{"compound": "SrCa(O2)2", "space_group": "C2, monoclinic", "method": "r²SCAN", "remark": "signs depend on the cell's orientation", "electrons' part of the Pockels coefficient (r32) [pm/V]": 0.47, "electrons' part of the Pockels coefficient (r43) [pm/V]": 0.56, "electrons' part of the Pockels coefficient (r63) [pm/V]": -0.44, "electrons' part of the Pockels coefficient (r52) [pm/V]": -0.38, "electrons' part of the Pockels coefficient (r22) [pm/V]": 0.35, "electrons' part of the Pockels coefficient (r41) [pm/V]": -0.42}
{"compound": "Na2BaSi2O6", "space_group": "P21, monoclinic", "method": "r²SCAN", "remark": "signs depend on the cell's orientation", "electrons' part of the Pockels coefficient (r32) [pm/V]": 0.00, "electrons' part of the Pockels coefficient (r12) [pm/V]": -0.13, "electrons' part of the Pockels coefficient (r52) [pm/V]": -0.01, "electrons' part of the Pockels coefficient (r61) [pm/V]": -0.13, "electrons' part of the Pockels coefficient (r43) [pm/V]": 0.00, "electrons' part of the Pockels coefficient (r22) [pm/V]": 0.20}
{"compound": "Be2GeSiP4", "space_group": "I-4, tetragonal", "method": "r²SCAN", "remark": "signs depend on the cell's orientation", "electrons' part of the Pockels coefficient (r63) [pm/V]": -1.28, "electrons' part of the Pockels coefficient (r41) [pm/V]": -1.27, "electrons' part of the Pockels coefficient (r51) [pm/V]": 0.05, "electrons' part of the Pockels coefficient (r13) [pm/V]": 0.05}
{"compound": "In2Se5", "space_group": "Cc, monoclinic", "method": "r2SCAN and r2SCAN+rVV10", "remark": "signs depend on the cell's orientation", "electrons' part of the Pockels coefficient (r11) [pm/V]": 5.61, "electrons' part of the Pockels coefficient (r31) [pm/V]": -0.50, "electrons' part of the Pockels coefficient (r53) [pm/V]": -0.47, "electrons' part of the Pockels coefficient (r23) [pm/V]": -0.12, "electrons' part of the Pockels coefficient (r21) [pm/V]": -0.10, "electrons' part of the Pockels coefficient (r62) [pm/V]": -0.09}
{"compound": "Ag3PSe4", "space_group": "Pmn21, orthorhombic", "method": "r²SCAN", "remark": "signs depend on the cell's orientation", "electrons' part of the Pockels coefficient (r33) [pm/V]": 0.61, "electrons' part of the Pockels coefficient (r23) [pm/V]": -1.25, "electrons' part of the Pockels coefficient (r13) [pm/V]": -0.50, "electrons' part of the Pockels coefficient (r51) [pm/V]": -0.50, "electrons' part of the Pockels coefficient (r42) [pm/V]": -1.22}
{"compound": "3R-ZrCl2", "space_group": "R3m", "method": "r2SCAN and r2SCAN+rVV10", "remark": "signs depend on the cell's orientation", "electrons' part of the Pockels coefficient (r22) [pm/V]": 5.80, "electrons' part of the Pockels coefficient (r33) [pm/V]": 0.98, "electrons' part of the Pockels coefficient (r51) [pm/V]": 0.28, "electrons' part of the Pockels coefficient (r13) [pm/V]": 0.09}
{"compound": "Ba4Si2Te5Se3", "space_group": "P1", "method": "r2SCAN and r2SCAN+rVV10", "remark": "signs depend on the cell's orientation", "electrons' part of the Pockels coefficient (r53) [pm/V]": -0.52, "electrons' part of the Pockels coefficient (r22) [pm/V]": -0.53, "electrons' part of the Pockels coefficient (r31) [pm/V]": -0.51, "electrons' part of the Pockels coefficient (r43) [pm/V]": -0.31, "electrons' part of the Pockels coefficient (r21) [pm/V]": -0.28, "electrons' part of the Pockels coefficient (r61) [pm/V]": -0.36}
{"compound": "K2ZnSi2O6", "space_group": "C2221, orthorhombic", "method": "r²SCAN", "remark": "signs depend on the cell's orientation", "electrons' part of the Pockels coefficient (r63) [pm/V]": 0.03, "electrons' part of the Pockels coefficient (r41) [pm/V]": 0.03, "electrons' part of the Pockels coefficient (r52) [pm/V]": 0.03}
{"compound": "AgCu2NbSe4", "space_group": "P-42m, tetragonal", "method": "r2SCAN and r2SCAN+rVV10", "remark": "signs depend on the cell's orientation", "electrons' part of the Pockels coefficient (r41) [pm/V]": 0.76, "electrons' part of the Pockels coefficient (r63) [pm/V]": 0.68}
{"compound": "Al7Te10", "space_group": "R32", "method": "r2SCAN and r2SCAN+rVV10", "remark": "signs depend on the cell's orientation", "electrons' part of the Pockels coefficient (r11) [pm/V]": -0.80, "electrons' part of the Pockels coefficient (r41) [pm/V]": 0.00}
{"compound": "Mg4P6N12Te", "space_group": "I-43m, cubic", "method": "r²SCAN", "remark": "signs depend on the cell's orientation", "electrons' part of the Pockels coefficient (r41) [pm/V]": -0.75}
{"compound": "ZrS2", "space_group": "P63mc, hexagonal", "method": "r2SCAN and r2SCAN+rVV10", "remark": "signs depend on the cell's orientation", "electrons' part of the Pockels coefficient (r33) [pm/V]": 1.59, "electrons' part of the Pockels coefficient (r51) [pm/V]": -0.09, "electrons' part of the Pockels coefficient (r13) [pm/V]": -0.04}